Compound & Symmetry & System & Theory & Remark & Result \\
\hline
CH$_3$C(CH)(O)O* + O* -> CH$_3$C(C)(O)O* + OH* on Ir (100) & - & - & harmonic transition-state theory on RPBE//rev-vdW-DF2 & - & log10 of the forward rate constant in s⁻¹ at 200 °C, per site at unit coverages 5.5; log10 of the forward rate constant in s⁻¹ at 300 °C, per site at unit coverages 6.8; log10 of the forward rate constant in s⁻¹ at 400 °C, per site at unit coverages 7.8; log₁₀(k_−1/s⁻¹), reverse step, per site with θ = 1 for each reacting adsorbate, T = 300 °C 6.3 \\
amorphous InGaZnO_x (In/Ga/Zn molar ratio 3/2/1) & - & In atom (bonded to 5 O; 3.56 Å from the defect) at interstitial H (charge -1; as a hydroxyl; nearest metals Ga at 2.4 Å, In at 2.5 Å, In at 2.8 Å, In at 3.0 Å and In at 3.6 Å) & r²SCAN & such values missed their lab check, which had only other elements; a learned potential made the glass; it may ionize in a larger cell; metals trap two of the electrons, and in HSE06 such forms are almost never as stable as charge +1 & QCC C_Q for In-115 -213 MHz; asymmetry parameter η of the electric field gradient tensor 0.50 \\
monoclinic ZrO2 & P21/c & Ir on Zr's site, charge -2, spin 1/2, about C1 symmetry, nucleus: O with 1 Ir at 1.99 Å and 3 Zr at 2.12 to 2.28 Å, 1.99 Å from the atom with the most spin & r2SCAN on HSE06 geometries & this charge is never the stable one; in a test radical the isotropic part was over 25% off the all-electron value & ¹⁷O isotropic hyperfine coupling constant -10.6 MHz; ¹⁷O anisotropic hfi parameter (A∥ − a)/2 -10.3 MHz \\
an O vacancy near the interface of SiO2 on Ge(001) & - & 0.7 Å into the amorphous SiO2 from interface 2, at a site bonded to 1 Ge + 1 Si & HSE & one site in one model; one charge is only metastable; this method missed its lab check; includes rebonding & mass-weighted distortion ΔQ (+1/0) 9.6 amu^½ Å \\
the reaction Al(EtCp)Cl2* → Al(EtCp)Cl* + Cl* on Al/Ru-terminated RuAl(110) & - & - & harmonic transition-state theory on RPBE//rev-vdW-DF2 & - & base-10 logarithm of the reactive sticking coefficient at 300 °C -0.7 \\
BN & F-43m & interstitial Zn & DD-RSH-CAM & a lower state may be missing; the guest may have taken a host atom's site; not converged with the cell's size; this method missed its lab check & transition level (+2/0) above E$_v$ 3.08 eV; transition level (+2/0) below E$_c$ 3.46 eV; transition level (0/-2) above E$_v$ 5.51 eV; transition level (0/-2) below E$_c$ 1.03 eV \\
monoclinic hafnium oxide & P2$_1$/c, #14 & In dopant on a Hf site adjacent to a S dopant on an O site, charge 0, spin 1/2, on the O site with 3 Hf at a mean 2.08 Å, about C1 symmetry, nucleus: Hf with 7 O at 2.07 to 2.24 Å and 1 S at 2.82 Å, 2.82 Å from the atom with the most spin & HSE & this charge is never the stable one; the isotropic part lacks core polarization & ¹⁷⁷Hf principal hyperfine coupling constant (smallest in magnitude) -11.9 MHz; hafnium-177 hyperfine interaction tensor eigenvalue with the middle absolute value -12.9 MHz; ¹⁷⁷Hf A-tensor eigenvalue of largest magnitude -13.1 MHz \\
hydroxylated β-Ga2O3(010), with 5.8 terminal OH and 5.8 bridging OH per nm² & - & reaction O-H* + Ta(NMe2)5 → O-Ta(NMe2)4* + HNMe2 (first ligand exchange), 1.37 nm² cell & RPBE//r2SCAN+rVV10 & r2SCAN+rVV10 missed its lab check on barriers; other bonds change too; the path ends above the lowest product, and the step's own rise may be far lower & overall reaction barrier, maximum energy rise from any state to a subsequent state, including product desorption 1.86 eV \\
hexagonal germanium dioxide & - & Al dopant on a Ge site adjacent to a Si dopant on a Ge site, charge 0, spin 1/2, about C1 symmetry, nucleus: O with 1 Al at 1.72 Å and 1 Ge at 1.72 Å, 2.68 Å from the atom with the most spin & HSE & HSE06, which gave the structure, may spread the hole too far & ¹⁷O isotropic hyperfine coupling constant -14.9 MHz; ¹⁷O anisotropic hfi parameter (A∥ − a)/2 -19.7 MHz; e²qQ/h for ¹⁷O -5.51 MHz; η$_Q$ 0.31; net spin within the atom's Voronoi cell 0.117 electrons; site-projected net spin of s character (PAW sphere) 0.003 electrons \\
clean Ru(10$\bar{1}$0) & - & ordered monolayer of the phosphonic acid C12H27O3P (R-PO(OH)2 → RPO3H* + ½ H2, R = dodecyl), 4.36 molecules/nm², 1 per cell & rev-vdW-DF2 & this kind of calculation missed its lab check & d$_{SAM}$ (top uncoated-surface atom to top adsorbate atom, excl. H) 15.2 Å \\
rhombohedral yttrium oxyfluoride & R$\bar{3}$m, #166 & Pd dopant on an Y site & HSE & - & zero-phonon energy for hole capture at a centre of charge -2 4.05 eV; lattice relaxation energy for hole capture by the -2 charge state 1.68 eV; ⟨ħω⟩ (h⁺ capture, initial q = -2) 55 meV; lower-bound Huang-Rhys factor for capture of a hole by the defect with charge -2 30.3; classical energy barrier for hole capture by multiphonon emission at charge -2 0.84 eV; vertical emission energy for radiative hole capture by the -2 state 2.37 eV \\
a single Au adatom on Mo(110) under 3% of biaxial tension & - & - & GGA-PBEsol & the same calculation in r2SCAN+rVV10 missed its lab check on metal adatoms & adsorption energy relative to the free atom (negative = bound) -4.127 eV \\
gas-phase abstraction from IrH(CO)$_4$ by atomic chlorine to form Ir(CO)$_4$ and HCl & - & - & transition-state theory with Eckart tunneling on CCSD(T)//ωB97X-D3(BJ) & not checked against measurements; in ωB97M-V at 300 °C it's limited by collisions, so only an upper bound; overstated, as the saddle lies below the reactants; strong spin-orbit coupling is left out; its basis overbinds saddles with such heavy atoms, so the barrier is probably too low & base-10 logarithm of the limiting high-pressure rate constant k$_∞$ in cm³ molecule⁻¹ s⁻¹ at 100 °C -9.4; base-10 logarithm of the limiting high-pressure rate constant k$_∞$ in cm³ molecule⁻¹ s⁻¹ at 200 °C -9.4; base-10 logarithm of the limiting high-pressure rate constant k$_∞$ in cm³ molecule⁻¹ s⁻¹ at 300 °C -9.4; base-10 logarithm of the limiting high-pressure rate constant k$_∞$ in cm³ molecule⁻¹ s⁻¹ at 400 °C -9.4 \\
polar orthorhombic (Pca21) HfO2 with Sc on 6.25% of the cation sites and compensating vacancies on 1.56% of the O sites & - & (001) film at +3% biaxial strain, one quasi-random Hf30Sc2O63 cell, uniform polarization reversal with oxygen crossing the cation planes, through Pbcm & r2SCAN+rVV10 & this method missed its lab check; real films switch at far lower fields & intrinsic coercive field from the maximum slope of the switching path, forward 17.1 MV/cm; homogeneous-switching coercive field from the path's steepest slope, backward 16.9 MV/cm \\
the gas-phase dissociative electron attachment e⁻ + CoCp(CO)(py) → CoCp(py)⁻ + CO & - & py: pyridine & PBE0-D3(BJ)//ωB97X-D3(BJ) & not checked against measurements; a ground state's spin is unsure & E$_{th}$ (thermochemical, 0 K) 0.59 eV \\
diamond (carbon) & - & B on a lattice site adjacent to O on a lattice site, charge -2, spin 1/2, about C1 symmetry, nucleus: B with 1 O at 1.44 Å and 3 C at 1.57 to 1.61 Å, part of the defect, 2.77 Å from the atom with the most spin & HSE & - & C$_Q$(¹¹B) 1.60 MHz; η$_Q$ 0.27; net spin within the atom's Voronoi cell 0.000 electrons; p-orbital spin population in the atom's PAW sphere -0.001 electrons \\